Task: estimate the r2SCAN meta-GGA result for an O atom (bonded to 1 In, 1 Ga and 1 Zn; 3.22 Å from the defect) at an O vacancy holding one H (charge -1; as H on metal; the missing O was bonded to 1 In, 1 Ga and 1 Zn; nearest metals Zn at 1.8 Å, In at 2.4 Å, Ga at 2.8 Å, In at 2.9 Å and Zn at 3.0 Å) in a-InGaZnO4 at a low density of 5.53 g/cm³ (remark: not checked against measurements; a learned potential made the glass; metals trap two of the electrons, and in HSE06 such forms are almost never as stable as charge +1; includes a lasting rearrangement of the glass; without the cell's charged background, about 0.2 eV higher per unit of positive charge; with the core hole its sign may differ).
Answer: initial-state O 1s binding-energy shift (relative to its element's mean in the defect-free film) -0.09 eV and initial-state O 1s binding-energy shift (relative to the same atom without the defect) -0.02 eV